Computed values

At the transition-state theory on HSE06-D3(BJ)//r2SCAN+rVV10 level, the reaction Ru(chd)(CO)3 → Ru(chd)(CO)2* + CO (Ru(chd)(CO)3 = tricarbonyl(1,3-cyclohexadiene)ruthenium) at a full inhibitor layer of butylphosphonic acid (bound by BuPO3H2 + OH* → PC4H10O3* + H2O; 3.4 per nm²) on amorphous SiO₂ surface with an OH density of 4.1 nm⁻² (cell footprint 1.45 nm², gas pressure set to 10 Pa) (remark: not checked against measurements; from a constrained structure, not a true saddle; one patch of a glass that a learned potential made; the slab has a lower form; with estimated vibrations) shows a log10(k/s⁻¹) from the adsorbed state at 250 °C of -27.9.